Calculated properties

## Tl2HgSiSe4 (I-42m), shear strain of +3.6% between the [110] and [001] directions
r²SCAN results
elastic strain energy: 0.925 meV/atom
stress in shear: 0.303 GPa

## MgAg2GeSe4 (I-4), uniaxial strain ∥ [100]: +1.6%, transverse dimensions constant
DFT-LDA results
elastic strain energy: 1.448 meV/atom
σ (uniaxial, tension positive): 1.163 GPa

## Hf2GeN4 (I-42d), uniaxial strain ε = -1.2% along [001]
PET-OMAD-S+D3(BJ) (machine-learned potential) results
elastic strain energy: 1.520 meV/atom
σ (uniaxial, tension positive): -3.333 GPa

## Na2HgSe2 (I4/mmm), +1.6% biaxial strain in the (001) plane
r²SCAN results
elastic strain energy: 2.316 meV/atom
average in-plane stress (tensile positive): 0.754 GPa